Calculated properties

Q: What does B3LYP-D4/C-PCM with no outer waters give for the aqueous [Pb(C6H4O2)2]²⁻ ion (distorted seesaw, singlet, ligand bound by 4 phenolic O; ligand, in any protonation state: catecholate)?
A: The shortest bond length from Pb to the ligand's phenolic O is 2.331 Å and the longest bond length from Pb to the ligand's phenolic O is 2.435 Å.